First-principles data

When the decomposition of surface-bound CH3OH to surface-bound CH3O and H on Ru(0001) with 5.9 coadsorbed Cl atoms per nm² (1.02 nm² surface supercell) is calculated with harmonic transition-state theory on r2SCAN+rVV10//rev-vdW-DF2 (remark: the same calculation in rev-vdW-DF2 missed its lab check on clean surfaces' barriers; any barrier to entering the layer is left out), the log10(sr) at 300 °C, with sr the reactive sticking coefficient without blocking by the layer is -2.3.

We ran harmonic transition-state theory on optB88-vdW//rev-vdW-DF2 on N2H4* → 2 NH2* on CH2CHCH2-precovered Rh(211) (2.8 CH2CHCH2/nm²) (1.07 nm² surface supercell) (remark: the same calculation in rev-vdW-DF2 missed its lab check on clean surfaces' barriers; any barrier to entering the layer is left out) and found that its log10(sr) at 300 °C, with sr the reactive sticking coefficient without blocking by the layer is 0.0.

When the reaction HCOOH* → HCO* + OH* on Mo(321) precovered with 2.4 (Cp) per nm² (1.67 nm² cell) is calculated with harmonic transition-state theory on RPBE//rev-vdW-DF2 (remark: the layer has a lower arrangement that the search missed; any barrier to entering the layer is left out), the log10(sr) at 300 °C, with sr the reactive sticking coefficient without blocking by the layer is -1.1.